Within DFT-PBEsol, Co substituting for Ni (Co$_{\mathrm{Ni}}$) in TbNiBC [P4/nmm] (substituted fraction x = 1/8) is found to have a unit-cell edge length a of 3.507 angstrom, a unit-cell edge length c of 7.463 angstrom, an average distance from the impurity site to the 4 nearest atoms of 2.030 angstrom and a volumetric strain based on volume per atom of -0.192 %. Within DFT-r2SCAN, Ba3Ca3Mg2 [C2/m] is found to have a unit-cell edge length a of 8.288 angstrom, a cell parameter along the b axis of 21.06 angstrom, a unit-cell edge length c of 5.875 angstrom, a density of 2.668 g/cm3, an average nearest-neighbor distance of 3.693 angstrom and a Ca–neighbour distance averaged over the 4 closest atoms of 3.742 angstrom. Within DFT-r2SCAN, Sr2Rh4CuSb3 [P-4m2] is found to have a unit-cell edge length a of 4.411 angstrom and a unit-cell edge length c of 10.75 angstrom. Within DFT-r2SCAN, Sr4MoVO8 [Cmmm] is found to have a unit-cell edge length a of 5.472 angstrom, a cell parameter along the b axis of 12.76 angstrom and a unit-cell edge length c of 5.469 angstrom.